Calculated properties

MgSSeSn in P-4m2 by r²SCAN → density 3.543 g/cm³, mean distance to the nearest neighbour 2.604 Å, lattice constant a 4.292 Å, lattice constant c 12.93 Å, mean distance from the Sn site to its 4 nearest neighbours 2.851 Å
Cu3Ta in Fm-3m by r²SCAN → density 11.86 g/cm³, mean distance to the nearest neighbour 2.566 Å, lattice constant a 5.927 Å, mean distance from the Cu site to its 12 nearest neighbours 2.699 Å
CuHfInPd in F-43m, +1.5% equibiaxial strain in (110) by r²SCAN → density 11.25 g/cm³, mean distance to the nearest neighbour 2.777 Å, shortest distance from In to its first shell of neighbours 2.768 Å, longest distance from In to its first shell of neighbours 2.854 Å, strain normal to the (110) plane -1.401 %
MoNi2Ru in C2/m by r²SCAN → density 10.50 g/cm³, mean distance to the nearest neighbour 2.564 Å, mean distance from Mo to its 12 nearest neighbours 2.601 Å
I4In2Sn in C2/m, external pressure of 1.5 GPa by GGA-PBEsol → density 5.894 g/cm³, mean distance to the nearest neighbour 3.130 Å, shortest distance from I to its first shell of neighbours 3.089 Å, longest distance from I to its first shell of neighbours 3.718 Å, change in volume -19.51 %
Ga2LaSb in P4/mmm by r²SCAN → density 6.867 g/cm³, mean distance to the nearest neighbour 3.231 Å, lattice constant a 4.635 Å, lattice constant c 4.503 Å, mean distance from the Ga site to its 12 nearest neighbours 3.247 Å
Au2InPd in I-4m2 by r²SCAN → density 14.62 g/cm³, mean distance to the nearest neighbour 2.903 Å, lattice constant a 4.146 Å, mean distance from the Pd site to its 12 nearest neighbours 2.913 Å
GaPt3Ti2 in P4/mmm by r²SCAN → density 13.40 g/cm³, mean distance to the nearest neighbour 2.727 Å, lattice constant a 3.349 Å, lattice constant c 8.290 Å, mean distance from the Pt site to its 8 nearest neighbours 2.742 Å
Mg4O5Zn in R3m by HSE → density 3.390 g/cm³, mean distance to the nearest neighbour 1.973 Å, lattice constant a 3.229 Å, lattice constant c 39.47 Å, mean distance from the O site to its 4 nearest neighbours 1.976 Å
CdSe2Sn in P4/mmm by r²SCAN → density 6.464 g/cm³, mean distance to the nearest neighbour 2.918 Å, lattice constant a 4.138 Å, lattice constant c 5.837 Å, mean distance from the Cd site to its 6 nearest neighbours 2.923 Å
CoGe2LaMn in I-4m2 by r²SCAN (remark: doubtful) → density 7.154 g/cm³, mean distance to the nearest neighbour 2.624 Å, mean distance from Mn to its 4 nearest neighbours 2.469 Å, mean distance from Co to its 4 nearest neighbours 2.469 Å
AgAlCuZn in F-43m by r²SCAN → density 7.682 g/cm³, mean distance to the nearest neighbour 2.646 Å, lattice constant a 6.110 Å, mean distance from the Ag site to its 8 nearest neighbours 2.646 Å
SnZr3STe7 in P3m1 by r²SCAN+rVV10 → density 5.982 g/cm³, mean distance to the nearest neighbour 2.858 Å, lattice constant a 3.977 Å, lattice constant c 26.70 Å, mean distance from the Sn site to its 6 nearest neighbours 2.915 Å
AlGaRh2Y in Fmm2 by r²SCAN → density 7.348 g/cm³, mean distance to the nearest neighbour 2.580 Å, mean distance from Ga to its 5 nearest neighbours 2.471 Å, mean distance from Al to its 5 nearest neighbours 2.437 Å
CuPdNi2 in P2/m by r²SCAN → density 9.930 g/cm³, mean distance to the nearest neighbour 2.560 Å, mean distance from Pd to its 12 nearest neighbours 2.571 Å, mean distance from Cu to its 12 nearest neighbours 2.571 Å
AlCuHf2 in Amm2 by r²SCAN → density 10.33 g/cm³, mean distance to the nearest neighbour 2.661 Å, lattice constant a 4.102 Å, lattice constant b 3.289 Å, lattice constant c 10.66 Å, mean distance from the Hf site to its 13 nearest neighbours 3.039 Å
Mg5Y in P6/mmm by r²SCAN → density 2.329 g/cm³, mean distance to the nearest neighbour 3.057 Å, lattice constant a 5.950 Å, lattice constant c 4.894 Å, mean distance from the Mg site to its first shell of neighbours 2.985 Å
Ca2PtSe in R-3m by r²SCAN → density 5.771 g/cm³, mean distance to the nearest neighbour 2.940 Å, lattice constant a 4.141 Å, lattice constant c 20.59 Å, mean distance from the Ca site to its 6 nearest neighbours 2.943 Å
HfNi2Pt in P4/mmm by r²SCAN → density 14.73 g/cm³, mean distance to the nearest neighbour 2.684 Å, lattice constant a 3.843 Å, lattice constant c 3.749 Å, mean distance from the Ni site to its 12 nearest neighbours 2.695 Å
Hg3As2Br2 in P-1 by HSE06+D3 → density 6.954 g/cm³, mean distance to the nearest neighbour 2.508 Å, lattice constant a 4.472 Å, lattice constant b 6.006 Å, lattice constant c 8.556 Å, mean distance from Br to its nearest neighbour 2.548 Å
Co2FeGa in Fm-3m, +2.4% equibiaxial strain in (001) by r²SCAN → density 8.674 g/cm³, mean distance to the nearest neighbour 2.475 Å, shortest distance from Co to its first shell of neighbours 2.475 Å, longest distance from Co to its first shell of neighbours 2.475 Å, strain normal to the (001) plane -2.536 %
Al3Fe6SiV2 in Cmmm by r²SCAN → density 6.776 g/cm³, mean distance to the nearest neighbour 2.408 Å, lattice constant a 3.971 Å, lattice constant b 11.90 Å, lattice constant c 5.663 Å, mean distance from Si to its 8 nearest neighbours 2.406 Å
GaIn5P2Sb4 in Cm by r²SCAN → density 5.369 g/cm³, mean distance to the nearest neighbour 2.623 Å, lattice constant a 19.25 Å, lattice constant b 4.431 Å, lattice constant c 8.886 Å, β of the conventional cell 103.2 °
BaCu2Ni in R3m by r²SCAN → density 6.539 g/cm³, mean distance to the nearest neighbour 2.557 Å, lattice constant a 4.196 Å, lattice constant c 16.14 Å, mean distance from the Cu site to its 6 nearest neighbours 2.448 Å
V6WSn in Pm-3 by r²SCAN → density 8.694 g/cm³, mean distance to the nearest neighbour 2.426 Å, lattice constant a 4.879 Å, mean distance from the Sn site to its 12 nearest neighbours 2.754 Å
O3S3ScSr2W in Cm by r²SCAN → density 5.085 g/cm³, mean distance to the nearest neighbour 2.210 Å, lattice constant a 8.985 Å, lattice constant b 7.842 Å, lattice constant c 6.756 Å, β of the conventional cell 131.2 °
BeTe4Zn3 in P-43m by r²SCAN → density 5.495 g/cm³, mean distance to the nearest neighbour 2.544 Å, lattice constant a 6.002 Å, mean distance from Zn to its 4 nearest neighbours 2.638 Å, mean distance from Be to its 4 nearest neighbours 2.488 Å
AgC2Pd in R-3m by r²SCAN → density 7.795 g/cm³, mean distance to the nearest neighbour 2.094 Å, lattice constant a 2.953 Å, lattice constant c 20.17 Å, mean distance from the C site to its 4 nearest neighbours 2.119 Å
CdHgSe2 in P-4m2 by r²SCAN → density 6.675 g/cm³, mean distance to the nearest neighbour 2.664 Å, mean distance from Cd to its 4 nearest neighbours 2.659 Å, mean distance from Hg to its 4 nearest neighbours 2.681 Å
HNaSe in I4mm by r²SCAN+rVV10 → density 2.746 g/cm³, mean distance to the nearest neighbour 1.804 Å, lattice constant a 4.190 Å, lattice constant c 7.093 Å, mean distance from the Na site to its 10 nearest neighbours 3.018 Å
CrMnNb2 in Fm-3m, uniaxial [001] strain of -2% by r²SCAN → density 8.510 g/cm³, mean distance to the nearest neighbour 2.648 Å, shortest distance from Cr to its first shell of neighbours 2.648 Å, longest distance from Cr to its first shell of neighbours 2.648 Å, mean transverse strain 0.494 %
AgCu2FrTe2 in C2/m by r²SCAN → density 5.314 g/cm³, mean distance to the nearest neighbour 2.740 Å, lattice constant a 10.06 Å, lattice constant b 5.332 Å, lattice constant c 8.312 Å, β of the conventional cell 90.64 °